Formula, Symmetry, Case, Theory, Remark, Result
AlGa₃InSb₅, Cm, uniaxial strain ∥ [1-100]: -1.5%, DFT (LDA), -, cell volume per atom 29.1 Å³/atom
wurtzite-kesterite ZnAg₂SiS₄, -, under 1.5 GPa pressure, DFT-r2SCAN, -, cell volume per atom 20.4 Å³/atom
ScSiO, C2/m, keeping the LaSiO lattice, DFT-r2SCAN, -, average nearest-neighbour interatomic distance 2.179 Å; average Sc-site bond length (4 nearest neighbors) 2.259 Å
C₈H₈Fe₂N₈O₄S₂, P-1, -, rVV10, doubtful: a label or description may not fit the structure that was computed; without LO-TO splitting, ω_max(Γ) 3133 cm-1
In₅K₇Sb₄O₁₆, P2, -, DFT-r2SCAN, -, formation enthalpy -1.45 eV per atom
PbVO₂, R-3m, -, HISS, -, cell volume per atom 14.3 Å³/atom
NpAu2Ge2, I4/mmm, -, OFR2, not the ground state, magnetic moment 0.80 μB/atom
Al2Ti2O7, C2/c, at 12 GPa, rigid-ion Morse (force field), doubtful: it relaxed to a cell whose proportions differ from the given one's by over 8%, cell volume per atom 10.7 Å³/atom
CI₄, I-42m, uniaxial strain ∥ [110]: +0.8%, B3LYP, -, calculated band gap 2.37 eV
CaSc2O4, Pnma, +3% uniaxial strain along [010], PBE0, -, calculated band gap 5.95 eV
Ga₂Ni, P4/mmm, -, DFT (LDA), -, cell volume per atom 14.3 Å³/atom
Au7Li, I4/mmm, on the lattice of Au7Cu, BEEF-vdW, -, calculated band gap 0.00 eV
Sn₃In, I-42d, -, DFT-HSE06, -, calculated band gap 0.00 eV
HfZrCu2Ga2, P-6m2, -1% uniaxial strain along [0001], DFT-r2SCAN, -, average lateral strain 0.317 %
Cd₃Au₄Mn, I4/mmm, -, DFT-PBEsol, -, ρ_calc 13.86 g/cm^3; average nearest-neighbour interatomic distance 2.817 Å; lattice parameter along the a axis 4.685 Å; c-axis lattice parameter 12.88 Å; first-shell ⟨d⟩ at the Cd site 2.999 Å
Mo₄Ta₃Nb₂, P-3m1, -, MACE-MPA-0 (machine-learned potential), -, cell volume per atom 17.0 Å³/atom